Computed values

At the DFT-PBEsol level, Ir2PtPdSi4 (space group Pm, no. 6) shows a density of states within about 0.2 eV of the Fermi level of 0.169 states/eV per atom.
At the DFT-PBE level, NbSiC2 (space group P-4m2) shows a volume of 12.5 Å³ per atom.
At the EAM (force field) level, Ni9Pt2Pd (space group P4/mmm) (remark: without LO-TO splitting) shows a top optical phonon of 286 cm⁻¹.
At the LAK level, Ti4CrC5 (space group R-3m, no. 166) ((0001) in-plane biaxial strain of -1.5%, no out-of-plane cell relaxation) shows a density of states within about 0.2 eV of the Fermi level of 0.253 states/eV per atom and a largest spin moment on one atom of 0.000 μB.